Computed values

Pb3SiGe4 (space group Pmm2) / hybrid DFT (HSE06) / DOS near EF (about ±0.4 eV): 0.156 states/eV per atom / E_mix (ref. Pb3Ge5 and Pb3Si5, both Pmm2): 2.821 meV per atom
TaAu5 (space group C2/m), (001) biaxial strain, ε = +1.5% / DFT (r2SCAN) / atomic volume: 17.8 Å³/atom
BeZnTe2 (space group R3m), +4.5% biaxial strain in the (0001) plane / DD-PBE0 / calculated band gap: 2.22 eV
Ta2MoZn (space group P4/mmm) / PBEsol+DMFT / calculated band gap: 0.00 eV